First-principles data

Calculations on neutral Si on the Ir site in ThIrSi3 (I4mm) (25-atom cell, from the pure elements) with SevenNet-l3i5 (machine-learned potential) yield an E_form of 3.18 eV.

With MACE-MPA-0 (machine-learned potential), we obtain for Sc3RuCoAl2Ga2 (Pm) a formation energy from the elements of -0.62 eV/atom.